Simulation summary

Formula; Symmetry; System; Theory; Electron affinity [eV]
Ba2SnF8; C2/m; (20-1) surface, ending in F over F and Ba, from the bulk band edges; r2SCAN; 3.8